According to r²SCAN, Mo2Ga2C (P63/mmc) has a density of 7.89 g/cm³, an energy above competing phases of 22 meV/atom, a cohesive energy of 5.06 eV/atom and a states at Fermi level of 0.35 per eV per atom.
According to r²SCAN, BaSnAs2O6 (R-3m) has a density of 5.47 g/cm³, an energy above competing phases of 24 meV/atom and a cohesive energy of 4.72 eV/atom.
At the r2SCAN+D4 level, 1T-TiSe2 (P-3m1) shows a density of 5.10 g/cm³, an energy above competing phases of -42 meV/atom and a states at Fermi level of 0.16 per eV per atom. As measured, it has a density of 5.26 g/cm³ (hexagonal).
According to r²SCAN, TbBe2Si2 (I4/mmm) has a density of 5.24 g/cm³, an energy above competing phases of 120 meV/atom and a states at Fermi level of 0.33 per eV per atom.
According to BEEF-vdW, BiZr2F11 (Pba2) has a density of 4.53 g/cm³.
At the r2SCAN+rVV10 level, BaThBi4 (Cmcm) shows a density of 9.75 g/cm³, an energy above competing phases of 37 meV/atom, a cohesive energy of 3.84 eV/atom and a states at Fermi level of 0.47 per eV per atom.
At the r2SCAN+rVV10 level, Hf2Bi (C2/m) (no spin) shows a density of 13.38 g/cm³, a cohesive energy of 5.52 eV/atom and a states at Fermi level of 0.38 per eV per atom.
At the r²SCAN level, CaPoO3 (Pnma) shows a density of 6.74 g/cm³, an energy above competing phases of 54 meV/atom and a cohesive energy of 4.51 eV/atom.